Calculated properties

Task: estimate the r2SCAN+rVV10 result for HF-adsorbed a-Al2O3 (9.9 HF/nm², initially bare surface) (periodic surface cell, 1.11 nm² in area) (remark: a rebuilt layer, which a real surface needn't reach; one patch of a glass that a learned potential made; the slab may be too thin).
Answer: mean Bader charge before the modification (lifted surface O bonded to 2 H of the added atoms) -1.72 e, mean Bader charge after the modification (lifted surface O bonded to 2 H of the added atoms) -1.29 e, mean length of the intact back bonds to Al before the modification (lifted surface O bonded to 2 H of the added atoms) 1.726 Å and mean length of the intact back bonds to Al after the modification (lifted surface O bonded to 2 H of the added atoms) 1.958 Å

Q: What does r2SCAN+rVV10 give for Si(111), with one Cl on each top Si atom, after adsorbing 6.9 Cl per nm² (1.15 nm² cell) (remark: a rebuilt layer, which a real surface needn't reach)?
A: The mean Bader charge before the modification (lifted surface Si bonded to 1 Cl of the added atoms) is 0.38 e, the mean Bader charge after the modification (lifted surface Si bonded to 1 Cl of the added atoms) is 1.57 e, the mean length of the intact back bonds to Si before the modification (lifted surface Si bonded to 1 Cl of the added atoms) is 2.349 Å and the mean length of the intact back bonds to Si after the modification (lifted surface Si bonded to 1 Cl of the added atoms) is 2.407 Å.

Q: What does r2SCAN+rVV10 give for a-HfO2 (6.7 OH/nm²) with 3.3 HCl/nm² adsorbed (periodic surface cell, 1.20 nm² in area) (remark: a rebuilt layer, which a real surface needn't reach; one patch of a glass that a learned potential made)?
A: The mean Bader charge before the modification (lifted surface O bonded to 1 H of the added atoms) is -1.34 e, the mean Bader charge after the modification (lifted surface O bonded to 1 H of the added atoms) is -1.31 e, the mean length of the intact back bonds to Hf before the modification (lifted surface O bonded to 1 H of the added atoms) is 2.160 Å and the mean length of the intact back bonds to Hf after the modification (lifted surface O bonded to 1 H of the added atoms) is 2.258 Å.

Task: estimate the r2SCAN+rVV10 result for initially adsorbate-free monoclinic ZrO2(-111) after uptake of 6.8 HBr per nm² (periodic surface cell, 1.33 nm² in area) (remark: a rebuilt layer, which a real surface needn't reach).
Answer: mean Bader charge before the modification (surface O bonded to 1 H of the added atoms) -1.36 e, mean Bader charge after the modification (surface O bonded to 1 H of the added atoms) -1.35 e, mean length of the intact back bonds to Zr before the modification (surface O bonded to 1 H of the added atoms) 2.212 Å and mean length of the intact back bonds to Zr after the modification (surface O bonded to 1 H of the added atoms) 2.248 Å

Task: estimate the r2SCAN+rVV10 result for Cl-adsorbed Al(111) (θ = 4.8 Cl/nm², initially adsorbate-free surface) (periodic surface cell, 0.83 nm² in area) (remark: a rebuilt layer, which a real surface needn't reach).
Answer: mean Bader charge before the modification (lifted surface Al bonded to 4 Cl of the added atoms) 0.01 e and mean Bader charge after the modification (lifted surface Al bonded to 4 Cl of the added atoms) 2.47 e

Task: estimate the r2SCAN+rVV10 result for hydroxylated rutile SnO2(110), with 4.7 terminal OH and 4.7 bridging OH per nm², after adsorbing 0.8 HCl per nm² (periodic surface cell, 1.29 nm² in area) (remark: sensitive to the slab's thickness).
Answer: mean Bader charge before the modification (surface Sn bonded to 1 Cl of the added atoms) 2.60 e, mean Bader charge after the modification (surface Sn bonded to 1 Cl of the added atoms) 2.54 e, mean length of the intact back bonds to O before the modification (surface Sn bonded to 1 Cl of the added atoms) 2.078 Å and mean length of the intact back bonds to O after the modification (surface Sn bonded to 1 Cl of the added atoms) 2.067 Å

Task: estimate the r2SCAN+rVV10 result for initially bare Ge(100), with buckled dimers (p(2×2)), after adsorbing 0.8 HF per nm² (1.28 nm² cell).
Answer: mean Bader charge before the modification (surface Ge bonded to 1 F of the added atoms) 0.10 e, mean Bader charge after the modification (surface Ge bonded to 1 F of the added atoms) 0.68 e, mean length of the intact back bonds to Ge before the modification (surface Ge bonded to 1 F of the added atoms) 2.528 Å and mean length of the intact back bonds to Ge after the modification (surface Ge bonded to 1 F of the added atoms) 2.475 Å

Task: estimate the r2SCAN+rVV10 result for Br-substituted, initially bare wurtzite ZnO(10-10) (4.5 O nm⁻² removed, 2 Br added per O removed) (periodic surface cell, 1.34 nm² in area) (remark: a rebuilt layer, which a real surface needn't reach).
Answer: mean Bader charge before the modification (lifted surface Zn bonded to 3 Br of the added atoms) 1.24 e and mean Bader charge after the modification (lifted surface Zn bonded to 3 Br of the added atoms) 1.10 e

Q: What does r2SCAN+rVV10 give for rearranged OH-terminated amorphous SiO2 with 1.4 OH/nm² replaced by F (periodic surface cell, 1.45 nm² in area) (remark: one patch of a glass that a learned potential made)?
A: The mean Bader charge before the modification (surface Si bonded to 1 F of the added atoms) is 3.35 e, the mean Bader charge after the modification (surface Si bonded to 1 F of the added atoms) is 3.36 e, the mean length of the intact back bonds to O before the modification (surface Si bonded to 1 F of the added atoms) is 1.630 Å and the mean length of the intact back bonds to O after the modification (surface Si bonded to 1 F of the added atoms) is 1.622 Å.

Task: estimate the r2SCAN+rVV10 result for the initially clean β-Si3N4(10-10) surface with 2 N replaced by 3 O at each of 3.0 sites per nm² (periodic surface cell, 1.32 nm² in area) (remark: a rebuilt layer, which a real surface needn't reach; this coverage is unstable against its neighbours, or a lower structure was missed).
Answer: mean Bader charge before the modification (surface Si bonded to 1 O of the added atoms) 3.17 e, mean Bader charge after the modification (surface Si bonded to 1 O of the added atoms) 3.22 e, mean length of the intact back bonds to N before the modification (surface Si bonded to 1 O of the added atoms) 1.755 Å and mean length of the intact back bonds to N after the modification (surface Si bonded to 1 O of the added atoms) 1.750 Å

Task: estimate the r2SCAN+rVV10 result for the previously adsorbate-free (110) face of rutile-structure TiO2 in which 2 chlorine atoms take the place of each of 7.8 oxygen atoms per nm² (periodic surface cell, 1.15 nm² in area) (remark: a rebuilt layer, which a real surface needn't reach; sensitive to the slab's thickness).
Answer: mean Bader charge before the modification (surface Ti bonded to 1 Cl of the added atoms) 2.34 e, mean Bader charge after the modification (surface Ti bonded to 1 Cl of the added atoms) 2.28 e, mean length of the intact back bonds to O before the modification (surface Ti bonded to 1 Cl of the added atoms) 1.950 Å and mean length of the intact back bonds to O after the modification (surface Ti bonded to 1 Cl of the added atoms) 1.938 Å

Task: estimate the r2SCAN+rVV10 result for AlN(10-10), with one OH on each top Al and one H on each top N, after replacing 2.2 OH per nm² by Cl (0.93 nm² cell) (remark: the starting surface has a lower form).
Answer: mean Bader charge before the modification (surface Al bonded to 1 Cl of the added atoms) 2.52 e, mean Bader charge after the modification (surface Al bonded to 1 Cl of the added atoms) 2.50 e, mean length of the intact back bonds to N before the modification (surface Al bonded to 1 Cl of the added atoms) 1.893 Å and mean length of the intact back bonds to N after the modification (surface Al bonded to 1 Cl of the added atoms) 1.887 Å

Q: What does r2SCAN+rVV10 give for F-adsorbed Cu(110) (θ = 5.6 F/nm², initially adsorbate-free surface) (periodic surface cell, 0.72 nm² in area)?
A: The mean Bader charge before the modification (surface Cu bonded to 1 F of the added atoms) is 0.00 e, the mean Bader charge after the modification (surface Cu bonded to 1 F of the added atoms) is 0.31 e, the mean length of the intact back bonds to Cu before the modification (surface Cu bonded to 1 F of the added atoms) is 2.474 Å and the mean length of the intact back bonds to Cu after the modification (surface Cu bonded to 1 F of the added atoms) is 2.509 Å.

Task: estimate the r2SCAN+rVV10 result for H-adsorbed Mo(110) (θ = 21.5 H/nm², initially adsorbate-free surface) (periodic surface cell, 0.84 nm² in area).
Answer: mean Bader charge before the modification (surface Mo bonded to 4 H of the added atoms) -0.07 e, mean Bader charge after the modification (surface Mo bonded to 4 H of the added atoms) 0.57 e, mean length of the intact back bonds to Mo before the modification (surface Mo bonded to 4 H of the added atoms) 2.695 Å and mean length of the intact back bonds to Mo after the modification (surface Mo bonded to 4 H of the added atoms) 2.740 Å

Task: estimate the r2SCAN+rVV10 result for OH-terminated a-InGaZnO4 with 3.4 HCl/nm² adsorbed (rearranged structure) (periodic surface cell, 1.16 nm² in area) (remark: a rebuilt layer, which a real surface needn't reach; one patch of a glass that a learned potential made).
Answer: mean Bader charge before the modification (surface Zn bonded to 1 Cl of the added atoms) 1.33 e, mean Bader charge after the modification (surface Zn bonded to 1 Cl of the added atoms) 1.31 e, mean length of the intact back bonds to O before the modification (surface Zn bonded to 1 Cl of the added atoms) 1.946 Å and mean length of the intact back bonds to O after the modification (surface Zn bonded to 1 Cl of the added atoms) 1.988 Å

Task: estimate the r2SCAN+rVV10 result for H-adsorbed Ni(100) (θ = 12.5 H/nm², initially adsorbate-free surface) (periodic surface cell, 0.96 nm² in area).
Answer: mean Bader charge before the modification (surface Ni bonded to 3 H of the added atoms) -0.01 e, mean Bader charge after the modification (surface Ni bonded to 3 H of the added atoms) 0.15 e, mean length of the intact back bonds to Ni before the modification (surface Ni bonded to 3 H of the added atoms) 2.428 Å and mean length of the intact back bonds to Ni after the modification (surface Ni bonded to 3 H of the added atoms) 2.454 Å

Task: estimate the r2SCAN+rVV10 result for initially bare Ir(111), after adsorbing 5.2 Br per nm² (0.76 nm² cell).
Answer: mean Bader charge before the modification (surface Ir bonded to 1 Br of the added atoms) -0.07 e, mean Bader charge after the modification (surface Ir bonded to 1 Br of the added atoms) 0.03 e, mean length of the intact back bonds to Ir before the modification (surface Ir bonded to 1 Br of the added atoms) 2.699 Å and mean length of the intact back bonds to Ir after the modification (surface Ir bonded to 1 Br of the added atoms) 2.697 Å

Task: estimate the r2SCAN+rVV10 result for the hydroxylated (111) surface of bixbyite In2O3 with 3.4 bridging OH groups per nm², following adsorption of 0.6 HF per nm² (periodic surface cell, 1.78 nm² in area).
Answer: mean Bader charge before the modification (surface In bonded to 1 F of the added atoms) 1.90 e, mean Bader charge after the modification (surface In bonded to 1 F of the added atoms) 1.99 e, mean length of the intact back bonds to O before the modification (surface In bonded to 1 F of the added atoms) 2.157 Å and mean length of the intact back bonds to O after the modification (surface In bonded to 1 F of the added atoms) 2.207 Å

Q: What does r2SCAN+rVV10 give for a rearranged form of bare β-Ga2O3(010), after replacing 7.3 O per nm² by 2 Cl each (1.37 nm² cell) (remark: a rebuilt layer, which a real surface needn't reach)?
A: The mean Bader charge before the modification (lifted surface Ga bonded to 4 Cl of the added atoms) is 1.92 e and the mean Bader charge after the modification (lifted surface Ga bonded to 4 Cl of the added atoms) is 1.65 e.

Q: What does r2SCAN+rVV10 give for F-adsorbed InP(110) (θ = 16.3 F/nm², initially adsorbate-free surface) (periodic surface cell, 1.47 nm² in area) (remark: a rebuilt layer, which a real surface needn't reach)?
A: The mean Bader charge before the modification (lifted surface P bonded to 3 F of the added atoms) is -0.82 e, the mean Bader charge after the modification (lifted surface P bonded to 3 F of the added atoms) is 2.55 e, the mean length of the intact back bonds to In before the modification (lifted surface P bonded to 3 F of the added atoms) is 2.509 Å and the mean length of the intact back bonds to In after the modification (lifted surface P bonded to 3 F of the added atoms) is 2.797 Å.

Task: estimate the r2SCAN+rVV10 result for a slab of GaN(0001) passivated with OH on ¾ of its uppermost Ga atoms and H2O on the remaining ¼, after one-for-one replacement of OH by Cl to a coverage of 5.7 Cl/nm² (periodic surface cell, 1.05 nm² in area) (remark: a rebuilt layer, which a real surface needn't reach; the polar slab has an unscreened field; the starting surface has a lower form).
Answer: mean Bader charge before the modification (surface Ga bonded to 1 Cl of the added atoms) 1.74 e, mean Bader charge after the modification (surface Ga bonded to 1 Cl of the added atoms) 1.66 e, mean length of the intact back bonds to N before the modification (surface Ga bonded to 1 Cl of the added atoms) 1.936 Å and mean length of the intact back bonds to N after the modification (surface Ga bonded to 1 Cl of the added atoms) 1.945 Å

Q: What does r2SCAN+rVV10 give for dimerized Si0.5Ge0.5(100) (2×1) with one Cl at each end of every dimer, after O adsorption at an areal density of 19.6 atoms per nm² (periodic surface cell, 1.23 nm² in area) (remark: a rebuilt layer, which a real surface needn't reach; one random arrangement of the alloy)?
A: The mean Bader charge before the modification (surface Ge bonded to 1 O of the added atoms) is 0.20 e, the mean Bader charge after the modification (surface Ge bonded to 1 O of the added atoms) is 0.88 e, the mean length of the intact back bonds to Ge before the modification (surface Ge bonded to 1 O of the added atoms) is 2.445 Å and the mean length of the intact back bonds to Ge after the modification (surface Ge bonded to 1 O of the added atoms) is 2.674 Å.